First-principles data

CHCHCCHCH adsorbate on Rh(100) by rev-vdW-DF2 → shortest bond from adsorbate C to surface Rh 2.02 Å, C-H bond length within the adsorbate 1.10 Å, longest C-C bond length within the adsorbate 1.44 Å